Calculated properties

r2SCAN+rVV10 gives Yb2RbCsP2 (P4mm, #99) a nearest-neighbour Yb–P distance of 2.83 Å, a nearest-neighbour Cs–P distance of 3.56 Å and a nearest-neighbour Rb–P distance of 3.57 Å.

DFT-HSE06 predicts that YPaS4 (C2/m) has a theoretical minimum direct band gap of 2.52 eV, a theoretical fundamental gap including spin–orbit effects of 2.31 eV and a theoretical lowest direct energy gap with spin–orbit effects of 2.45 eV.

DFT-r2SCAN predicts that PtCuZn3Sn2 (P63/mmc) has a R at λ = 450 nm of 66 %, a R at λ = 550 nm of 68 %, a R at λ = 633 nm of 69 % and a R at λ = 650 nm of 68 %.

DFT-r2SCAN gives Cr3WV (Cmcm, #63) a ρλ figure of merit along the worst transport axis of 30.2 ×10⁻¹⁶ Ω m².

DFT-r2SCAN gives RhFeSi (P4/nmm, #129) (remark: metallic, and in good metals electrons carry most of the heat) a B/G of 2.88, a speed of sound (longitudinal) of 6.17 km s⁻¹, a S-wave velocity VS of 3.01 km s⁻¹, a mean sound velocity vm of 3.38 km s⁻¹, a TD of 431 K and a glass limit of κ_lat of 1.2 W/(m K).

r2SCAN+rVV10 predicts that PbTlPS4 (Pnma, #62) has a theoretical band gap of 2.2 eV.

DFT-r2SCAN gives TaTiCa2N4 (P2/m, #10) an atomic volume of 12 Å3/atom.

r2SCAN+rVV10 gives C14H14CdO8 (P-1, #2) a bulk elastic modulus of 24 GPa.